{"formula": "Al₂Ga₂P₃As", "sg": "Pm", "case": "at 0.5 GPa", "xc": "GGA-PBE", "cell volume per atom [Å^3/atom]": 21.6}
{"formula": "Y₂ScInN₄", "sg": "R3m", "xc": "GGA-PBEsol", "effective mass of electrons [m₀]": 0.36}
{"formula": "Hf₃Ru₂", "sg": "P6₃/m", "xc": "GGA-PBE", "single-crystal elastic constant C44 [GPa]": 33.00, "Poisson's ratio (Hill)": 0.397, "aggregate compressional wave velocity V_P [km/s]": 3.920, "transverse elastic wave velocity in the polycrystal [km/s]": 1.623, "Debye temperature Θ_D from the average sound velocity [K]": 201.7}
{"formula": "B2 AgMg", "sg": "Pm-3m", "xc": "GGA-PBE", "single-crystal elastic constant C44 [GPa]": 49.05, "Poisson's ratio (Hill)": 0.306, "aggregate compressional wave velocity V_P [km/s]": 4.160, "transverse elastic wave velocity in the polycrystal [km/s]": 2.200, "Debye temperature Θ_D from the average sound velocity [K]": 276.8, "measured": "C44 49.4 GPa (beta', single crystal, 200 K)"}
{"formula": "zircon ThGeO₄", "case": "-3% uniaxial strain along [100], other dimensions held", "xc": "r²SCAN", "average nearest-neighbor distance ⟨d_NN⟩ [Å]": 1.835, "distance from oxygen to the closest atom in its first coordination shell [Å]": 1.744, "d_max from O to its first coordination shell [Å]": 1.746}
{"formula": "PdNiAgIn₂", "sg": "P3m1", "case": "+1.5% biaxial strain in the (0001) plane", "xc": "LDA", "DOS within ~0.2 eV of E_F [states/eV per atom]": 0.513}
{"formula": "CoPtCu", "sg": "P3m1", "case": "+1.6% biaxial strain in the (0001) plane, other dimensions held", "xc": "GGA-PBE", "DOS within ~0.2 eV of E_F [states/eV per atom]": 0.986, "average Fermi velocity [10⁵ m/s]": 3.480, "spin polarization near the Fermi level [%]": -63.85, "highest spin magnetic moment among all atomic sites [μ_B]": 1.784}
{"formula": "SrCaAsI", "sg": "Pmm2", "xc": "r2SCAN+D3(BJ)-ATM", "hole conductivity effective mass (directional harmonic mean) [m₀]": 0.896}